Calculated properties

* hydroxylated α-cristobalite SiO₂(101) with 4.9 single silanols per nm², reaction O-WF5* + AlEt3 → O-WEtF4* + AlEt2F (ligand swap with a co-reactant; following O-H* + WF6 → O-WF5* + HF; the grafted W is bonded to one O of the surface), periodic surface cell, 1.63 nm²: r2SCAN+rVV10 (remark: the saddle covers only part of the step) TS distance between the W and C atoms that become bonded 2.65 Å, TS distance between the Al and F atoms that become bonded 3.47 Å, d(C–Al) at the TS (bond cleaved) 2.14 Å, d(W–F) at the TS (bond cleaved) 1.93 Å, lower bound on the imaginary vibrational wavenumber of the transition state 188 cm-1